DyAl2Si2 (space group P-3m1)
functional: r²SCAN
ε2^inter(0.5 eV): 8.1
ε2^inter(0.75 eV): 12
ε2^inter(1 eV): 19
ε2^inter(1.25 eV): 18
ε2^inter(1.5 eV): 16
ε2^inter(2 eV): 15

Y4RuPt3 (space group P4/mmm)
functional: r²SCAN
ε2^inter(3 eV): 7.3
ε2^inter(5 eV): 11

Nowotny phase Nb5Si3N
functional: r²SCAN
ε2^inter(0.5 eV): 89
ε2^inter(0.75 eV): 67
ε2^inter(1 eV): 46
ε2^inter(1.25 eV): 39
ε2^inter(1.5 eV): 31
ε2^inter(2 eV): 21

Ba2Au3InAl4 (space group P-4m2)
functional: r²SCAN
ε2^inter(3 eV): 10
ε2^inter(5 eV): 5.6

ZrAgSn (space group Pnma)
functional: r²SCAN
ε2^inter(0.5 eV): 35
ε2^inter(0.75 eV): 29
ε2^inter(1 eV): 28
ε2^inter(1.25 eV): 26
ε2^inter(1.5 eV): 21
ε2^inter(2 eV): 17

Sc6As3TeSe2 (space group C2/m)
functional: r²SCAN
ε2^inter(3 eV): 8.4
ε2^inter(5 eV): 9.7

CaMgZnGa (space group F-43m)
functional: r²SCAN
ε2^inter(0.5 eV): 9.5
ε2^inter(0.75 eV): 31
ε2^inter(1 eV): 45
ε2^inter(1.25 eV): 58
ε2^inter(1.5 eV): 40
ε2^inter(2 eV): 16

Sc2MgIr5B2 (space group P4/mbm)
functional: r²SCAN
ε2^inter(3 eV): 15
ε2^inter(5 eV): 12

ZrRh6Ge4 (space group P-6m2)
functional: r²SCAN
ε2^inter(0.5 eV): 44
ε2^inter(0.75 eV): 44
ε2^inter(1 eV): 33
ε2^inter(1.25 eV): 30
ε2^inter(1.5 eV): 24
ε2^inter(2 eV): 22

TaNi9Sn2 (space group P4/mmm)
functional: r²SCAN
ε2^inter(3 eV): 15
ε2^inter(5 eV): 8.1

La4GeTeS2 (space group P2/m)
functional: r2SCAN+rVV10
ε2^inter(3 eV): 5.8
ε2^inter(5 eV): 7.7

LiRh2Zn3 (space group Cmmm)
functional: r²SCAN
ε2^inter(3 eV): 8.3
ε2^inter(5 eV): 7.9